First-principles data

According to HSEsol, the Pb3Se2Te(110) surface (space group P2/m) (7.6 Å thick) has an ionization potential (IP) of 5.25 eV.
According to HSE06+D3(BJ), a 2D form of UO2F2 (space group R-3m) (2L) has an ionization potential (IP) of 10.30 eV.
According to r²SCAN, the InGa4Sb5(100) surface (space group I-4) (9.8 Å thick) has an ionization potential (IP) of 4.90 eV.
According to GGA-PBEsol, the Ag2SeO4(001) surface (space group Fddd) (12.5 Å thick) has an ionization potential (IP) of 6.30 eV.
According to GGA-PBEsol, the MgHN(110) surface (space group Ama2) (8.8 Å thick) has an ionization potential (IP) of 4.54 eV.
At the r2SCAN+rVV10 level, the SiSn(100) surface (space group Pmna) (hydrogen-terminated film, 4.2 Å thick) shows an ionization potential (IP) of 5.11 eV.
At the N12-SX level, the HgSbP(11-20) surface (space group P3m1) (9.6 Å thick) (remark: doubtful: this k-mesh is coarse for a metal) shows an ionization potential (IP) of 4.16 eV.
At the HSE level, the (100) surface of β-BiFeO3 (space group Pnma) (8.3 Å film) (remark: not the ground state) shows an ionization potential (IP) of 6.11 eV.
According to HISS, a (010) slab of Mg2BN2Br (around 10 Å in thickness) has an ionization potential (IP) of 6.39 eV.
At the GGA-PBEsol level, the AgCd2GaSe4(010) surface (space group Cm) (10.4 Å thick) shows an ionization potential (IP) of 5.40 eV.
At the rev-vdW-DF2 level, a 2D form of Sn2S3Se (space group Cm) (layer number N = 1) (remark: doubtful) shows an ionization potential (IP) of 6.59 eV.
According to GGA-PBEsol, the BaSnF6(001) surface (space group Fm-3m) (4.5 Å thick) has an ionization potential (IP) of 8.45 eV.